First-principles data

## Rb2CdGeS4 (space group I-4, tetragonal)
SCAN+rVV10 results
calculated E_g: 2.60 eV

## CaSc2Ru (space group P4/mmm, tetragonal)
DFT-PBEsol results
calculated E_g: 0.00 eV

## CdO (space group R3m, rhombohedral), uniaxial strain ε = +2% along [0001]
B3LYP+SOC results
calculated E_g: 1.33 eV
lab value: unstrained CdO (phase not stated): band gap 0.84 eV (low-temperature data where available)

## ZrVGe (space group I4/mmm, tetragonal)
rev-vdW-DF2 results
calculated E_g: 0.00 eV

## MgLuCuP2 (space group P3m1, trigonal)
hybrid DFT (HSE06) results
calculated E_g: 0.62 eV

## SrHOI (space group P6_3mc, hexagonal), under 6 GPa
hybrid DFT (HSE06) results
calculated E_g: 5.12 eV

## RbLiCdO2 (space group C2/m)
r²SCAN-L results
calculated E_g: 1.49 eV

## CaAl2Se4 (space group I422)
AM05 results
calculated E_g: 2.77 eV

## RbPBr6 (space group C2/m, monoclinic), +1.5% isotropic strain within the (001) plane
TPSSh results
calculated E_g: 1.38 eV

## TiPtSi (space group P-62m, hexagonal)
HSEsol results
calculated E_g: 0.00 eV

## KNa2Au3P2 (space group R-3m, rhombohedral)
DFT (r2SCAN) results
calculated E_g: 0.56 eV

## IrRh2Al4 (space group Cmmm, orthorhombic)
PBEsol+DMFT results
calculated E_g: 0.00 eV